the gas-phase dissociative electron attachment e⁻ + AlH(iBu) → AlH + iBu⁻ was studied in ωB97M-V//ωB97X-D3(BJ) (remark: not checked against measurements), where its 0 K thermochemical limit for the reaction equals 1.60 eV.
Within ωB97M-V//ωB97X-D3(BJ), the gas-phase dissociative electron attachment e⁻ + SiMe2(SMe) → SiMe(SMe)⁻ + CH3 (remark: not checked against measurements) is found to have a 0 K thermochemical limit for the reaction of 1.68 eV.
Within CCSD(T)//ωB97X-D3(BJ), dissociative electron attachment to gas-phase MoO2Cl yielding O⁻ and MoOCl (remark: not checked against measurements; some of this molecule's thresholds have a large triples correction) is found to have a 0 K thermochemical limit for the reaction of 4.93 eV.
Within PBE0-D3(BJ)//ωB97X-D3(BJ), the gas-phase dissociative electron attachment e⁻ + MoOCl(NMe2) → MoO(NMe2)⁻ + Cl (remark: not checked against measurements; a ground state's spin is unsure) is found to have a 0 K thermochemical limit for the reaction of 3.80 eV.
Within PBE0-D3(BJ)//ωB97X-D3(BJ), the electron-induced heterolytic cleavage SOF3 → SOF2⁺ + F⁻ in the gas phase (remark: not checked against measurements) is found to have a 0 K thermochemical limit for the reaction of 9.88 eV.
the gas-phase dissociative ionization e⁻ + GeCl2(NCMe) → GeCl2⁺ + MeCN + 2 e⁻ (NCMe: acetonitrile) was studied in PBE0-D3(BJ)//ωB97X-D3(BJ) (remark: not checked against measurements), where its 0 K thermochemical limit for the reaction equals 10.52 eV.
the gas-phase dissociative electron attachment e⁻ + Si(nPr)(OMe)3 → Si(nPr)(OMe)2⁻ + OCH3 was studied in PBE0-D3(BJ)//ωB97X-D3(BJ) (remark: not checked against measurements), where its 0 K thermochemical limit for the reaction equals 3.86 eV.
Within CCSD(T)//ωB97X-D3(BJ), dissociative electron capture by gaseous SiF3I to give SiF3⁻ and atomic iodine (remark: not checked against measurements) is found to have a 0 K thermochemical limit for the reaction of 0.98 eV.